{"formula": "Ge(100)-(2×1), with one H on each dimer atom", "case": "surface Ge atom (bonded to 3 Ge, and to N of the adsorbate; 0.1 Å above the adsorbate-free surface's top heavy atom) beside the adsorbed product of the step Ge-H* + SiH3(NiPr2) → Ge-NiPr2* + SiH4, coverage 0.78 per nm²", "xc": "r2SCAN ΔSCF on r2SCAN+rVV10 geometries", "remark": "a 3p hole stands in for the 3d one; the product may have lower forms", "core-level Ge 3d5/2 binding energy (from the vacuum level of the adsorbate-free surface, calibrated to one measured line) [eV]": 33.98, "core-level Ge 3d5/2 binding-energy shift (relative to the substrate's own line) [eV]": 0.33, "initial-state part of the Ge 3d5/2 shift (relative to the substrate's own line) [eV]": 0.13, "final-state (screening) part of the Ge 3d5/2 shift (relative to the substrate's own line) [eV]": 0.20}